compound & space group & functional & G-modulus [GPa] & elastic modulus (E) [GPa] \\
\hline
hexagonal RhPdAs & P$\bar{6}$2m & r2SCAN & 55 & 150 \\
rhombohedral GdHfN$_{2}$ & R$\bar{3}$m & PBE & 143.8 & 348 \\